* NiAu₂AgIn₂ in R3m: r2SCAN meta-GGA density 10.69 g/cm3, avg. NN distance rNN 2.705 Å, lattice parameter along the a axis 4.144 Å, lattice constant c 24.76 Å, average distance from the Ni site to its 7 nearest neighbors 2.736 Å
* Mo₂AlCo₅ in Amm2: DFT (PBEsol) density 9.208 g/cm3, avg. NN distance rNN 2.453 Å, lattice parameter along the a axis 4.100 Å, lattice constant b 5.163 Å, lattice constant c 8.749 Å, average distance from the Al site to its 12 nearest neighbors 2.549 Å